DFT results

Bi migration along the Σ9 (221)[1-10] symmetrical tilt grain boundary in fcc Cu / RPBE (remark: the same calculation in r2SCAN missed its lab check; may depend on the cell's width) / Bi_Cu–V_Cu pair migration barrier along [11-4] 1.52 eV / barrier to bismuth migration by an interstitial or interstitialcy mechanism along [1-10] 0.45 eV